a-InGaZnO4, O atom (bonded to 1 Ga and 3 Zn; 3.62 Å from the defect) at interstitial H (charge +1; as a hydroxyl; nearest metals In at 2.4 Å, In at 2.7 Å, Zn at 2.8 Å, Ga at 2.8 Å and In at 2.9 Å) by r²SCAN (remark: not checked against measurements; a learned potential made the glass; without the cell's charged background, about 0.2 eV higher per unit of positive charge; with the core hole its sign may differ) -> initial-state chemical shift of the O 1s binding energy from its mean in the defect-free film 0.51 eV, initial-state O 1s core-level binding energy shift relative to the same atom in the defect-free structure 0.08 eV